formula	space group	case	theory	remark	result
cubic Mo₂IrNiSi₂	F4̄3m	-	vdW-DF	-	density of electronic states g(E) within roughly 0.4 eV on either side of the Fermi level 0.973 states/eV per atom
rhombohedral Cd₃Zn₄S₃Se₄	R3m	-	DFT-r2SCAN	doubtful	density of electronic states g(E) within roughly 0.4 eV on either side of the Fermi level 0.209 states/eV per atom
trigonal Ba₃CaSn₂O₉	P3̄m1	under biaxial strain of -1% in the (101̄0) plane	vdW-DF-C09	-	density of electronic states g(E) within roughly 0.4 eV on either side of the Fermi level 0.820 states/eV per atom
AgFe2GaTe4	Aem2	-	DFT-r2SCAN	not the ground state	density of electronic states g(E) within roughly 0.4 eV on either side of the Fermi level 0.442 states/eV per atom; spin polarisation in the vicinity of the Fermi level -54.82 %; largest local spin magnetic moment μ_spin 3.296 Bohr magnetons
V2Pt2Se7Te	P3m1	spins ferromagnetic	r²SCAN+D3(BJ)	-	density of electronic states g(E) within roughly 0.4 eV on either side of the Fermi level 0.439 states/eV per atom; spin polarisation in the vicinity of the Fermi level 68.95 %; largest local spin magnetic moment μ_spin 1.543 Bohr magnetons
monoclinic Pd₄Al₃Ga₃	P2/c	-	v2-sregTM	doubtful	density of electronic states g(E) within roughly 0.4 eV on either side of the Fermi level 0.270 states/eV per atom
orthorhombic CaFeIrGe₂	F222	ordered, space group F222	EV93	-	density of electronic states g(E) within roughly 0.4 eV on either side of the Fermi level 0.651 states/eV per atom; spin polarisation in the vicinity of the Fermi level -28.01 %; largest local spin magnetic moment μ_spin 2.283 Bohr magnetons
tetragonal Pd₃Ni₃GeSi₅	P4mm	-	MGGAC	-	density of electronic states g(E) within roughly 0.4 eV on either side of the Fermi level 0.277 states/eV per atom
orthorhombic YLu₂Sc₃Pd₆	Immm	-0.5% uniaxial strain parallel to [001]	BEEF-vdW	-	density of electronic states g(E) within roughly 0.4 eV on either side of the Fermi level 0.698 states/eV per atom
Zr5CdPb3	P63/mcm	+1% biaxial strain in the (0001) plane	HSEsol	-	density of electronic states g(E) within roughly 0.4 eV on either side of the Fermi level 0.599 states/eV per atom
L21 Ni₂MnSb	-	-	DFT-PBEsol	-	density of electronic states g(E) within roughly 0.4 eV on either side of the Fermi level 0.571 states/eV per atom; spin polarisation in the vicinity of the Fermi level -10.32 %; largest local spin magnetic moment μ_spin 3.448 Bohr magnetons
orthorhombic La₃Pd₄Ga₄	Immm	-	DFT-PBEsol	-	density of electronic states g(E) within roughly 0.4 eV on either side of the Fermi level 0.750 states/eV per atom
monoclinic Cu₈In₂Sb	C2/m	-	DFT-PBEsol	-	density of electronic states g(E) within roughly 0.4 eV on either side of the Fermi level 0.261 states/eV per atom
monoclinic BaSrAu₂Sn	C2	Imm2 configuration, 100% heteroatomic pairs	DFT-r2SCAN	-	density of electronic states g(E) within roughly 0.4 eV on either side of the Fermi level 0.338 states/eV per atom
cubic Hf₄Zr₄Mo₃WIr₄	P4̄3m	under biaxial strain of +3% in the (001) plane	AM05	-	density of electronic states g(E) within roughly 0.4 eV on either side of the Fermi level 0.860 states/eV per atom
triclinic Ag₃AuSb₄Te₄	P1̄	P1̄ configuration, 33% heteroatomic pairs	DFT-PBEsol	-	density of electronic states g(E) within roughly 0.4 eV on either side of the Fermi level 0.305 states/eV per atom; energy per atom referenced to the Cm atomic arrangement 1.013 meV atom⁻¹
trigonal Pd₇Ge₂Si₂	P3m1	-	LAK	-	density of electronic states g(E) within roughly 0.4 eV on either side of the Fermi level 0.308 states/eV per atom
CuNiO2	C2/m	spins 120° spiral	DFT-PBEsol	-	density of electronic states g(E) within roughly 0.4 eV on either side of the Fermi level 0.527 states/eV per atom; largest local spin magnetic moment μ_spin 1.034 Bohr magnetons; total energy relative to the ferromagnetically initialised calculation 44.28 meV per Ni atom
cubic SrMnZn₃	Pm3̄m	-	DFT-r2SCAN	not the ground state	density of electronic states g(E) within roughly 0.4 eV on either side of the Fermi level 0.760 states/eV per atom; modulus of rigidity (Hill average) 13.40 GPa; E_VRH 36.32 GPa; largest local spin magnetic moment μ_spin 3.540 Bohr magnetons; ν_VRH 0.355
PuTl3	Pm-3m	+3% biaxial strain in the (111) plane	DFT-HSE06	-	density of electronic states g(E) within roughly 0.4 eV on either side of the Fermi level 0.638 states/eV per atom; largest local spin magnetic moment μ_spin 5.544 Bohr magnetons; E_strained − E_unstrained -91.62 meV atom⁻¹; average in-plane stress (σxx + σyy)/2 (tensile > 0) 1.475 GPa
Ga5Al3N7As	P3m1	-	DFT (LDA)	-	density of electronic states g(E) within roughly 0.4 eV on either side of the Fermi level 0.088 states/eV per atom
monoclinic Pd₃TaTeSe₇	Pm	-	r²SCAN+SOC	-	density of electronic states g(E) within roughly 0.4 eV on either side of the Fermi level 0.375 states/eV per atom
trigonal Al₃B₃Sb₄As₂	P3m1	-	DFT (LDA)	-	density of electronic states g(E) within roughly 0.4 eV on either side of the Fermi level 0.113 states/eV per atom
tetragonal Rb₂CrCl₂Br₂	I4/mmm	non-spin-polarized	MVS	-	density of electronic states g(E) within roughly 0.4 eV on either side of the Fermi level 0.912 states/eV per atom
monoclinic RuInO₄	P2₁/c	-	DFT-PBEsol	-	density of electronic states g(E) within roughly 0.4 eV on either side of the Fermi level 0.596 states/eV per atom; spin polarisation in the vicinity of the Fermi level -6.28 %; largest local spin magnetic moment μ_spin 0.475 Bohr magnetons
trigonal Cd₆Se₅Te	P3̄m1	-	rMS-RPBEl	-	density of electronic states g(E) within roughly 0.4 eV on either side of the Fermi level 0.191 states/eV per atom
orthorhombic V₆MnCo	Amm2	-	DFT-HSE06	-	density of electronic states g(E) within roughly 0.4 eV on either side of the Fermi level 0.654 states/eV per atom
tetragonal Ta₃Pb	I4̄2m	-	HSEsol	-	density of electronic states g(E) within roughly 0.4 eV on either side of the Fermi level 0.410 states/eV per atom
monoclinic La₂Pd₃PtAgGa₃	Cm	under biaxial strain of -1% in the (001) plane	DFT-PBEsol	-	density of electronic states g(E) within roughly 0.4 eV on either side of the Fermi level 0.526 states/eV per atom; E_strained − E_unstrained 0.612 meV atom⁻¹; average in-plane stress (σxx + σyy)/2 (tensile > 0) -0.768 GPa
tetragonal HgInGa₄S₈	P4̄2m	-	BEEF-vdW	-	density of electronic states g(E) within roughly 0.4 eV on either side of the Fermi level 0.181 states/eV per atom
La4FeCuCo2Ge8	Cm	-	HSEsol+SOC	-	density of electronic states g(E) within roughly 0.4 eV on either side of the Fermi level 0.318 states/eV per atom
tetragonal V₆AlGa	P4̄m2	under biaxial strain of -0.5% in the (001) plane	DFT-PBEsol	-	density of electronic states g(E) within roughly 0.4 eV on either side of the Fermi level 1.444 states/eV per atom; spin polarisation in the vicinity of the Fermi level -3.32 %; largest local spin magnetic moment μ_spin 0.172 Bohr magnetons; E_strained − E_unstrained 0.219 meV atom⁻¹; average in-plane stress (σxx + σyy)/2 (tensile > 0) -0.546 GPa